First-principles data

* MgAl2GeN4 (I-42m): HSE06 hybrid DFT volume 11 Å³/atom
* CuAl2PSe2 (I-4m2): HSE06 hybrid DFT volume 21 Å³/atom
* LaRhTeO6 (P312): r2SCAN+rVV10 volume 14 Å³/atom
* TiFeCoSi (F-43m): r2SCAN meta-GGA volume 12 Å³/atom